Crystal & Space group & Case & Method & Remark & Result \\
\hline
ScGaAl₂N₄ & P2/m, No. 10 & - & GGA-PBEsol & - & hole effective mass mh* harmonically averaged over directions 0.512 m0; G_VRH 164.6 GPa; Young's modulus (Voigt–Reuss–Hill average) 401.1 GPa; ν (Hill average) 0.218; speed of sound (longitudinal, polycrystalline) 9.557 km/s \\
Ag₄Al₃ & Immm, No. 71 & (001) in-plane biaxial strain of +1% & LDA & - & density of electronic states g(E) within roughly 0.2 eV on either side of the Fermi level 0.275 states/eV per atom \\
ZnSiN2 & I-42d & - & GAM & - & computed lowest direct bandgap 3.813 eV \\
In4Al3P6Sb & Cm & +1.5% shear strain between [001] and [010] & HSE06 & - & ⟨dNN⟩ 2.440 Å; smallest first-neighbour distance of aluminum 2.365 Å; distance from Al to its farthest first-shell neighbor 2.609 Å \\
NaCuAsO₄ & I4̄, No. 82 & - & PBEsol+SOC & - & net magnetization 0.14 μB/atom \\
EuLaPd2Sb2 & P-3m1 & - & HSE06 & - & E_form -1.25 eV per atom \\
Ba₄InGa₅Si₂ & Imm2, No. 44 & - & r²SCAN & - & density of electronic states g(E) within roughly 0.4 eV on either side of the Fermi level 0.484 states/eV per atom \\
In₂HfBr₂I₄ & C2/m, No. 12 & - & GGA-PBEsol & without LO-TO splitting & top zone-centre optical mode 200 1/cm \\
Mo₄CoP & I422, No. 97 & cell parameters taken from Ta₄CoP & r²SCAN+SOC & - & density of electronic states g(E) within roughly 0.2 eV on either side of the Fermi level 1.052 states/eV per atom \\
rock-salt SrO & - & +2.25% [001] uniaxial strain & rigid-ion Morse (force field) & - & energy relative to the unstrained structure 3.961 meV atom⁻¹; axial stress under uniaxial loading (tensile positive) 3.164 GPa \\
ErIrSi₃ & I4mm, No. 107 & - & r²SCAN & - & E_form -0.76 eV per atom \\
ZrGeO₄ & Cmmm, No. 65 & - & AM05 & - & E_form -2.41 eV per atom \\